DFT results

Calculations on the (10-10) surface of CoRu3 (P63/mmc) with r2SCAN meta-GGA yield a work function of 4.85 eV. Calculations on Tb$_2$RuAl$_4$Si$_2$ (I4/mmm) with r2SCAN meta-GGA (remark: 4f moments left out) yield a net moment of 0.00 μB/atom. Calculations on the (07-72) surface of Hf3Rh4 (R-3) with r2SCAN meta-GGA yield a surface energy of 2.09 J/m2. With r2SCAN meta-GGA, we obtain for a (103)-oriented TmCo2Ge2 surface (I4/mmm, tetragonal) a work function of 4.35 eV.